## tin hexaselenohypodiphosphate (Sn$_2$P$_2$Se$_6$) (space group #14)
r2SCAN+rVV10 results
vibrational Helmholtz free energy at 50 K: 29 meV per atom
vibrational Helmholtz free energy at 100 K: 23 meV per atom
vibrational Helmholtz free energy at 200 K: -2 meV per atom
vibrational Helmholtz free energy at 298 K: -38 meV per atom
vibrational Helmholtz free energy at 600 K: -190 meV per atom
vibrational Helmholtz free energy at 1000 K: -451 meV per atom